DFT results

Crystal, Symmetry, Case, Functional, Remark, Axial hyperfine parameter b of ⁹¹Zr (defined by A∥ = a + 2b) [MHz]
monoclinic ZrO2, -, "Hf–Ti defect pair (Hf_Zr–Ti_Zr), charge -1, spin 1/2, about C1 symmetry, nucleus: Zr with 7 O at 2.06 to 2.29 Å, 3.43 Å from the atom with the most spin", HSE, hardly checked against measurements for such a metal; the isotropic part lacks core polarization, -0.28
ordered Hf0.5Zr0.5O2, No. 7, "F–W defect pair (F_O–W_Hf), polar orthorhombic phase, Hf and Zr in alternate (001) planes, charge -1, spin 1, on the O site with 2 Hf and 1 Zr at a mean 2.11 Å, about C1 symmetry, nucleus: Zr with 7 O at 2.04 to 2.28 Å, 3.39 Å from the atom with the most spin", DD-PBE0 on HSE06 geometries, hardly checked against measurements for such a metal; the isotropic part lacks core polarization, 0.50